Computed values

Formula; Space group; System; Theory; N(E_F) [states/(eV atom)]
copper dialuminide; I4/mcm, no. 140; random distribution of interstitial hydrogen, 2.9 defects per 100 lattice sites; r2SCAN on PBEsol geometries; 0.30